Simulation summary

With DD-PBE0 on HSE06 geometries, we obtain for the (Nb$_{\mathrm{Hf}}$–La$_{\mathrm{Hf}}$) defect complex in m-HfO$_{2}$ (charge -1, spin 1/2, about C1 symmetry, nucleus: Nb with 7 O at 1.97 to 2.27 Å, part of the defect and with the most spin) an integrated spin magnetization in the atom's Voronoi volume of 0.753 electrons.
With HSE06, we obtain for the point defect Na$_{\mathrm{In}}$ in cubic InP (F$\bar{4}$3m) (charge -1, spin 1/2, about C3v symmetry, nucleus: In with 4 P at 2.50 to 2.58 Å, 5.17 Å from the atom with the most spin, mean of 6 alike) an integrated spin magnetization in the atom's Voronoi volume of -0.001 electrons.
Calculations on the point defect Hg$_{\mathrm{Ge}}$ in rutile GeO$_{2}$ (P4$_{2}$/mnm) (charge 0, spin 1, about D2h symmetry, nucleus: Hg with 6 O at 2.06 to 2.08 Å, part of the defect and with the most spin) with r2SCAN on HSE06 geometries yield an integrated spin magnetization in the atom's Voronoi volume of 0.517 electrons.
With HSE06, we obtain for the point defect Mg$_{\mathrm{i}}$ in diamond cubic Si (Fd$\bar{3}$m) (charge +1, spin 1/2, about Td symmetry, nucleus: Si with 4 Si at 2.36 Å, 4.73 Å from the atom with the most spin, mean of 4 alike) (remark: probably depends on the cell's size; sensitive to the k-mesh) an integrated spin magnetization in the atom's Voronoi volume of 0.004 electrons and a l = 0 projected spin population in the atom's PAW sphere of 0.003 electrons.